Simulation summary

Calculations on neutral V_Ru in Cs₂RuCl₂Br₄ in I4/mmm (simulation box of 36 atoms) with mTASK yield a mean density of states in a window of roughly ±0.4 eV centred on E_F of 0.310 states/eV per atom, a DOS spin polarization near E_F of -64.50 %, a M_tot per cell of 6 μB and a largest local magnetic moment (spin contribution) of 1.651 μB.
Calculations on Au_Sn in Cu₃Sn in P6₃/mmc (1/6 substitution) with HISS yield a mean density of states in a window of roughly ±0.4 eV centred on E_F of 0.213 states/eV per atom.